With PBEsol, we obtain for Pd3In [Pm-3m] (+1% uniaxial strain along [001]) an average DOS within approximately ±0.2 eV of the Fermi level of 0.828 states/eV per atom, an average v_F of 3.502 10⁵ m/s, a strain energy E_s of 0.273 meV atom⁻¹ and an applied uniaxial stress (σ > 0 for tension) of 0.631 GPa.